DFT results

We ran r2SCAN+D4 on C₅H₅FBrN (space group No. 11) (pressure: 3 GPa) and found that its electron effective mass is 1.55 m_e. We ran DFT (PBEsol) on Pb₃SrTa₂Se₉ (space group No. 164) and found that its volume is 30.6 Å³/atom.